compound	functional	remark	substitutional formation energy E_form (Mg supplied by solid magnesium, Mo removed to solid molybdenum) [eV]	energy change on moving the impurity to this site from an equivalent site 4.6 Å below the surface [eV]
Mg in place of one Mo atom 0.1 Å below the Mo/Si-terminated tetragonal MoSi2(110) surface	r2SCAN+rVV10 on rescaled rev-vdW-DF2 geometries	the same calculation in rev-vdW-DF2 missed its lab check on pure metals	0.76	-2.71